Simulation summary

According to DFT (r2SCAN), Au6AlSe2 (P21/m, no. 11) (remark: on (001)) has a potential of zero charge in r2SCAN of 1.52 V and a double layer's capacitance in r2SCAN of 14.1 μF/cm².